| Crystal | Symmetry | Functional | Remark | Energy of mixing from Mg2Si2PAs3 and Mg2Ge2PAs3 in the C2 structure [meV/atom] |
|---|---|---|---|---|
| Mg2SiGePAs3 | P1 | PBEsol+D3(BJ) | doubtful: it includes the strain energy of another functional's geometry | -0.507 |
| Mg4SiGe3P2As6 | P1, no. 1 | B1WC | doubtful: it includes the strain energy of another functional's geometry | 0.241 |